First-principles data

Within transition-state theory on ωB97M-V//r2SCAN+rVV10, H2 adsorbed on a-HfO2 (OH coverage 6.7 nm⁻²) after O-H(surf) + Ru(PhEt)(Et-chd)(g) → O-Ru(PhEt)(Et-chd·H)(surf) (1.19 nm² of surface per supercell) (remark: not checked against measurements; one patch of a glass that a learned potential made; the precursor's own reaction is doubtful) is found to have an Arrhenius E_des for intact molecular desorption at 250 °C of 0.08 eV, a log10 of the molecular desorption rate constant in s⁻¹ at 150 °C of 12.4, a log10 of the molecular desorption rate constant in s⁻¹ at 250 °C of 12.6, a log10 of the molecular desorption rate constant in s⁻¹ at 350 °C of 12.7 and a log10 of the molecular desorption rate constant in s⁻¹ at 450 °C of 12.8.
Within transition-state theory on optB88-vdW//r2SCAN+rVV10, HfCl4 adsorbed on a full inhibitor layer of (dimethylamino)trimethylsilane (bound by SiMe3(NMe2) → SiC5H14N* + ½ H2; 2.2 per nm²), less one molecule per cell, on bare Ru(10-10) (0.92 nm² cell) (remark: not checked against measurements; its electronic state is in doubt; r2SCAN+rVV10's magnetism here may be an artefact; with estimated vibrations) is found to have an Arrhenius E_des for intact molecular desorption at 250 °C of 3.11 eV, a log10 of the molecular desorption rate constant in s⁻¹ at 150 °C of -19.2, a log10 of the molecular desorption rate constant in s⁻¹ at 250 °C of -12.1 and a log10 of the molecular desorption rate constant in s⁻¹ at 350 °C of -7.3.
Si(NCO)4 adsorbed on a full inhibitor layer of (dimethylamino)trimethylsilane (bound by SiMe3(NMe2) + H* → SiC3H9* + C2H7N; 0.7 per nm²) on amorphous SiO2 with a methylated surface, used as a model of SiOCH, having 2.8 Si-CH3 and 1.4 OH per square nanometer (1.45 nm² of surface per supercell) was studied in transition-state theory on r2SCAN+rVV10 (remark: not checked against measurements; one patch of a glass that a learned potential made; the slab may have a lower form; with estimated vibrations), where its Arrhenius E_des for intact molecular desorption at 250 °C equals 0.66 eV, its log10 of the pre-exponential for desorption of the adsorbed molecule without reaction, in s⁻¹, at 250 °C equals 17.8, its log10 of the molecular desorption rate constant in s⁻¹ at 150 °C equals 9.9, its log10 of the molecular desorption rate constant in s⁻¹ at 250 °C equals 11.4 and its log10 of the molecular desorption rate constant in s⁻¹ at 350 °C equals 12.4.
MoF6 adsorbed on a full inhibitor layer of 3-hexyne (bound by hexyne → C6H9* + ½ H2; 3.3 per nm²) on pristine Mo(110) (1.54 nm² of surface per supercell) was studied in transition-state theory on r2SCAN+rVV10 (remark: not checked against measurements; it binds more strongly between the inhibitors; the adsorbed precursor is ionized, so this holds only at about one per cell; with estimated vibrations), where its Arrhenius E_des for intact molecular desorption at 400 °C equals 1.36 eV, its log10 of the pre-exponential for desorption of the adsorbed molecule without reaction, in s⁻¹, at 400 °C equals 15.3, its log10 of the molecular desorption rate constant in s⁻¹ at 250 °C equals 2.2, its log10 of the molecular desorption rate constant in s⁻¹ at 400 °C equals 5.2 and its log10 of the molecular desorption rate constant in s⁻¹ at 550 °C equals 7.0.
Within transition-state theory on r2SCAN+rVV10, dicarbonyl(cyclopentadienyl)cobalt adsorbed on a full inhibitor layer of acetylacetone (enol) (bound by Hacac → C5H7O2* + ½ H2; 2.7 per nm²) on bare Cu(111) (1.48 nm² cell) (remark: not checked against measurements; the inhibitors move aside, over an unknown barrier; with estimated vibrations) is found to have an Arrhenius E_des for intact molecular desorption at 250 °C of 0.74 eV, a log10 of the pre-exponential for desorption of the adsorbed molecule without reaction, in s⁻¹, at 250 °C of 17.7, a log10 of the molecular desorption rate constant in s⁻¹ at 150 °C of 8.8, a log10 of the molecular desorption rate constant in s⁻¹ at 250 °C of 10.6 and a log10 of the molecular desorption rate constant in s⁻¹ at 350 °C of 11.7.
(2,4-dimethylpentadienyl)(ethylcyclopentadienyl)ruthenium adsorbed on pristine Co(0001) (0.84 nm² of surface per supercell) was studied in transition-state theory on optB88-vdW//r2SCAN+rVV10 (remark: not checked against measurements; a lower, reacted state exists), where its Arrhenius E_des for intact molecular desorption at 250 °C equals 1.11 eV, its log10 of the molecular desorption rate constant in s⁻¹ at 150 °C equals 4.3, its log10 of the molecular desorption rate constant in s⁻¹ at 250 °C equals 6.9, its log10 of the molecular desorption rate constant in s⁻¹ at 350 °C equals 8.6 and its log10 of the molecular desorption rate constant in s⁻¹ at 450 °C equals 9.8.
Within transition-state theory on r2SCAN+rVV10, MoO2Cl2 adsorbed on a full inhibitor layer of butylphosphonic acid (bound by BuPO3H2 → PC4H10O3* + H*; 3.8 per nm²), less one molecule per cell, on bare TiSi2 (C54) (001) (1.57 nm² of surface per supercell) (remark: not checked against measurements; the slab has a lower form; with estimated vibrations) is found to have an Arrhenius E_des for intact molecular desorption at 400 °C of 1.44 eV, a log10 of the pre-exponential for desorption of the adsorbed molecule without reaction, in s⁻¹, at 400 °C of 17.9, a log10 of the molecular desorption rate constant in s⁻¹ at 250 °C of 4.0, a log10 of the molecular desorption rate constant in s⁻¹ at 400 °C of 7.1 and a log10 of the molecular desorption rate constant in s⁻¹ at 550 °C of 9.1.
MoO2Cl2 adsorbed on a full inhibitor layer of (dimethylamino)trimethylsilane (bound by SiMe3(NMe2) → SiC5H14N* + H*; 2.7 per nm²), less one molecule per cell, on adsorbate-free (111) surface of CoSi2 whose outermost trilayer is Si-Co-Si (1.10 nm² of surface per supercell) was studied in transition-state theory on optB88-vdW//r2SCAN+rVV10 (remark: not checked against measurements; with estimated vibrations), where its Arrhenius E_des for intact molecular desorption at 400 °C equals 2.28 eV, its log10 of the molecular desorption rate constant in s⁻¹ at 250 °C equals -2.7, its log10 of the molecular desorption rate constant in s⁻¹ at 400 °C equals 2.2 and its log10 of the molecular desorption rate constant in s⁻¹ at 550 °C equals 5.3.
Mo(C6H6)2 adsorbed on amorphous MoO3 with 4.1 OH/nm² (model of the native oxide on Mo) (1.46 nm² of surface per supercell) was studied in transition-state theory on HSE06-D3(BJ)//r2SCAN+rVV10 (remark: not checked against measurements; a structure isn't fully relaxed; one patch of a glass that a learned potential made), where its Arrhenius E_des for intact molecular desorption at 250 °C equals 2.04 eV, its log10 of the molecular desorption rate constant in s⁻¹ at 150 °C equals -6.7, its log10 of the molecular desorption rate constant in s⁻¹ at 250 °C equals -2.1, its log10 of the molecular desorption rate constant in s⁻¹ at 350 °C equals 1.1 and its log10 of the molecular desorption rate constant in s⁻¹ at 450 °C equals 3.3.
Within transition-state theory on r2SCAN+rVV10, H2 adsorbed on a full inhibitor layer of 2,2,6,6-tetramethyl-3,5-heptanedione (enol) (bound by Hthd → C11H19O2* + ½ H2; 1.3 per nm²) on bare W(110) (1.48 nm² cell) (remark: this method missed its lab check on layers' densities and losses) is found to have an Arrhenius E_des for intact molecular desorption at 250 °C of 0.00 eV, a log10 of the pre-exponential for desorption of the adsorbed molecule without reaction, in s⁻¹, at 250 °C of 12.4, a log10 of the molecular desorption rate constant in s⁻¹ at 150 °C of 12.3, a log10 of the molecular desorption rate constant in s⁻¹ at 250 °C of 12.3, a log10 of the molecular desorption rate constant in s⁻¹ at 350 °C of 12.3 and a log10 of the molecular desorption rate constant in s⁻¹ at 450 °C of 12.3.
H2 adsorbed on Si(100)-(2×1), with one H on each dimer atom, carrying the product of Si-H* + Ru(cymene)(chd) → Si-Ru(cymene)(chd·H)* (1.18 nm² cell) was studied in transition-state theory on ωB97M-V//r2SCAN+rVV10 (remark: not checked against measurements; the precursor's own reaction is doubtful), where its Arrhenius E_des for intact molecular desorption at 250 °C equals 0.00 eV, its log10 of the molecular desorption rate constant in s⁻¹ at 150 °C equals 11.9, its log10 of the molecular desorption rate constant in s⁻¹ at 250 °C equals 11.9, its log10 of the molecular desorption rate constant in s⁻¹ at 350 °C equals 11.9 and its log10 of the molecular desorption rate constant in s⁻¹ at 450 °C equals 11.9.
Within transition-state theory on optB88-vdW//r2SCAN+rVV10, trimethylaluminium adsorbed on disordered RuO2/Ru(0001) with 3.8 OH nm⁻², a stand-in for ruthenium's native oxide (1.57 nm² of surface per supercell) (remark: not checked against measurements; a lower, reacted state exists; includes a change of the surface's moments; includes a rearrangement of the surface; its electronic state is in doubt; one patch of a glass that a learned potential made) is found to have an Arrhenius E_des for intact molecular desorption at 250 °C of 1.74 eV, a log10 of the molecular desorption rate constant in s⁻¹ at 150 °C of -0.9, a log10 of the molecular desorption rate constant in s⁻¹ at 250 °C of 3.1, a log10 of the molecular desorption rate constant in s⁻¹ at 350 °C of 5.8 and a log10 of the molecular desorption rate constant in s⁻¹ at 450 °C of 7.7.
Dicarbonyl(cyclopentadienyl)cobalt adsorbed on TiN(111), with a full layer of O in the places of the next N, and H on one O in three (0.93 nm² cell) was studied in transition-state theory on r2SCAN+rVV10 (remark: not checked against measurements), where its Arrhenius E_des for intact molecular desorption at 250 °C equals 0.86 eV, its log10 of the pre-exponential for desorption of the adsorbed molecule without reaction, in s⁻¹, at 250 °C equals 17.7, its log10 of the molecular desorption rate constant in s⁻¹ at 150 °C equals 7.4, its log10 of the molecular desorption rate constant in s⁻¹ at 250 °C equals 9.4, its log10 of the molecular desorption rate constant in s⁻¹ at 350 °C equals 10.7 and its log10 of the molecular desorption rate constant in s⁻¹ at 450 °C equals 11.6.
Within transition-state theory on rev-vdW-DF2//r2SCAN+rVV10, bis(ethylcyclopentadienyl)ruthenium adsorbed on a full inhibitor layer of aniline (bound by aniline → aniline*; 1.3 per nm²) on pristine Ir(111) (1.59 nm² of surface per supercell) (remark: not checked against measurements; with estimated vibrations) is found to have an Arrhenius E_des for intact molecular desorption at 250 °C of 1.01 eV, a log10 of the molecular desorption rate constant in s⁻¹ at 150 °C of 6.2, a log10 of the molecular desorption rate constant in s⁻¹ at 250 °C of 8.5 and a log10 of the molecular desorption rate constant in s⁻¹ at 350 °C of 10.1.
Mo(C6H6)2 adsorbed on a full inhibitor layer of acetylacetone (enol) (bound by Hacac + NH2* → C5H7O2* + NH3; 3.4 per nm²), less one molecule per cell, on amorphous Si3N4 surface with 4.3 NH2 nm⁻² and 4.3 NH nm⁻² (1.16 nm² of surface per supercell) was studied in transition-state theory on optB88-vdW//r2SCAN+rVV10 (remark: not checked against measurements; a structure isn't fully relaxed; one patch of a glass that a learned potential made; the slab has a lower form; with estimated vibrations), where its Arrhenius E_des for intact molecular desorption at 250 °C equals 0.80 eV, its log10 of the molecular desorption rate constant in s⁻¹ at 150 °C equals 6.9, its log10 of the molecular desorption rate constant in s⁻¹ at 250 °C equals 8.7 and its log10 of the molecular desorption rate constant in s⁻¹ at 350 °C equals 9.9.
Tetrakis(dimethylamido)hafnium adsorbed on a full inhibitor layer of (dimethylamino)trimethylsilane (bound by SiMe3(NMe2) → SiC4H12N* + CH3*; 1.1 per nm²) on bare WC(0001), W termination (0.88 nm² of surface per supercell) was studied in transition-state theory on r2SCAN+rVV10 (remark: not checked against measurements; with estimated vibrations), where its Arrhenius E_des for intact molecular desorption at 250 °C equals 0.91 eV, its log10 of the pre-exponential for desorption of the adsorbed molecule without reaction, in s⁻¹, at 250 °C equals 19.1, its log10 of the molecular desorption rate constant in s⁻¹ at 150 °C equals 8.3, its log10 of the molecular desorption rate constant in s⁻¹ at 250 °C equals 10.4 and its log10 of the molecular desorption rate constant in s⁻¹ at 350 °C equals 11.8.
Dicarbonyl(cyclopentadienyl)(ethyl)ruthenium adsorbed on bare c-TaN(100) (distorted) (1.54 nm² of surface per supercell) was studied in transition-state theory on optB88-vdW//r2SCAN+rVV10 (remark: not checked against measurements; a structure isn't fully relaxed; its electronic state is in doubt; the ideal slab's distortion is peculiar to this cell), where its Arrhenius E_des for intact molecular desorption at 250 °C equals 2.64 eV, its log10 of the molecular desorption rate constant in s⁻¹ at 150 °C equals -11.3, its log10 of the molecular desorption rate constant in s⁻¹ at 250 °C equals -5.3, its log10 of the molecular desorption rate constant in s⁻¹ at 350 °C equals -1.2 and its log10 of the molecular desorption rate constant in s⁻¹ at 450 °C equals 1.7.
Within transition-state theory on r2SCAN+rVV10, H2O adsorbed on a full inhibitor layer of (dimethylamino)trimethylsilane (bound by SiMe3(NMe2) + H* → SiC3H9* + C2H7N; 2.8 per nm²) on wurtzite CoO(0001) with 5.7 bridging OH per nm² (a model of cobalt's native oxide) (1.40 nm² cell) (remark: this method missed its lab check on layers' densities and losses; includes a rearrangement of the surface) is found to have an Arrhenius E_des for intact molecular desorption at 250 °C of 0.48 eV, a log10 of the pre-exponential for desorption of the adsorbed molecule without reaction, in s⁻¹, at 250 °C of 17.0, a log10 of the molecular desorption rate constant in s⁻¹ at 150 °C of 11.4 and a log10 of the molecular desorption rate constant in s⁻¹ at 250 °C of 12.5.
Within transition-state theory on ωB97M-V//r2SCAN+rVV10, H2 adsorbed on non-crystalline Al2O3 with 7.2 OH nm⁻², on which O-H* + MoO2Br2 → O-MoO2Br* + HBr has taken place (1.11 nm² of surface per supercell) (remark: not checked against measurements; one patch of a glass that a learned potential made; the slab has a lower form) is found to have an Arrhenius E_des for intact molecular desorption at 250 °C of 0.04 eV, a log10 of the molecular desorption rate constant in s⁻¹ at 150 °C of 12.7, a log10 of the molecular desorption rate constant in s⁻¹ at 250 °C of 12.8, a log10 of the molecular desorption rate constant in s⁻¹ at 350 °C of 12.9 and a log10 of the molecular desorption rate constant in s⁻¹ at 450 °C of 12.9.